DFT results

HfC (hafnium carbide) (Fm-3m), Cl interstitial, Cl kicks out one C and occupies its site, Cl2 partial pressure of 1 bar, neglecting compound formation by RPBE on rescaled r2SCAN geometries (remark: not checked against measurements) => log10 of the chlorine solubility (atoms per host atom) at 100 °C -66.7, log10 of the chlorine solubility (atoms per host atom) at 400 °C -38.6, log10 of the chlorine solubility (atoms per host atom) at 800 °C -25.5
ZrSi2 (zirconium disilicide) (Cmcm), Cl interstitial, kick-out configuration with Cl on the Si site, in equilibrium with 1 bar HCl and 1 bar H2, provided no compound precipitates by RPBE on rescaled r2SCAN geometries (remark: not checked against measurements) => log10 of the chlorine solubility (atoms per host atom) at 100 °C -72.5, log10 of the chlorine solubility (atoms per host atom) at 400 °C -42.3, log10 of the chlorine solubility (atoms per host atom) at 800 °C -28.1